{"formula": "Li2PbPaBr8", "sg": "P-1, no. 2", "xc": "r2SCAN+rVV10", "ΔEf [eV per atom]": -1.51}
{"formula": "Y4P3", "sg": "R-3m, no. 166", "xc": "r2SCAN+rVV10", "remark": "metallic, and in good metals electrons carry most of the heat", "B/G": 1.63, "longitudinal sound velocity [km/s]": 5.46, "transverse sound velocity [km/s]": 3.17, "average sound velocity [km/s]": 3.52, "characteristic Debye temperature Θ [K]": 359, "theoretical minimum κL [W m-1 K-1]": 0.77}
{"formula": "NdMoReO8", "sg": "P2_1/c, no. 14", "xc": "r2SCAN shifted to the HSE06 gap", "refractive index at 589 nm for light polarized at 8° to a": 1.95, "RI at 589 nm (along b)": 1.96, "refractive index at 589 nm nearly normal to the ab plane": 1.97}
{"formula": "CaMg14Hf", "sg": "P4/mmm", "xc": "r²SCAN", "ε2 at 0.5 eV excluding the intraband (Drude) term": 115, "ε2 at 0.75 eV excluding the intraband (Drude) term": 85, "ε2 at 1 eV excluding the intraband (Drude) term": 65, "ε2 at 1.25 eV excluding the intraband (Drude) term": 45, "ε2 at 1.5 eV excluding the intraband (Drude) term": 36, "ε2 at 2 eV excluding the intraband (Drude) term": 18}